Simulation summary

At the r2SCAN level, RuTeSe (P213) shows an E_f of -0.45 eV/atom. At the r2SCAN level, GdPd5 (No. 65) shows an E_f of -0.56 eV/atom. According to HSEsol, CaCd3Mg12Te16 (No. 217) has an E_f of -0.95 eV/atom. At the r2SCAN level, Rh7Pt3 (C2/m) shows an E_f of -0.02 eV/atom.